First-principles data

* half-Heusler HoPtSb: PBEsol net spin moment 1.3 Bohr magnetons per atom
* ordered CdSe0.25Te0.75 (P3m1), +2% biaxial strain in the (0001) plane, other dimensions held: PBE0@PBE calculated Eg^dir 1.618 eV
* Ge5Pb (P21), +2% biaxial strain in the (001) plane: PBEsol a 6.168 Å, lattice parameter b 6.196 Å, lattice parameter c 7.253 Å, density 6.834 g/cm³, mean NN distance 2.550 Å, shortest bond length from Pb to its first coordination sphere 2.792 Å
* B2C3Gd4 (Pbam): PBE+U a 6.586 Å, lattice parameter b 12.83 Å, lattice parameter c 3.882 Å